DFT results

SrTiO3 (space group P21/m), +1.5% uniaxial strain along [001]; HSE06 hybrid DFT; calculated band gap Eg: 5.74 eV; vs measured: unstrained SrTiO3 (Pm-3m): band gap 3.2 eV (bulk)
Ga₂Al₅As₂Sb₅ (space group R3m); HSE06 hybrid DFT; calculated band gap Eg: 0.98 eV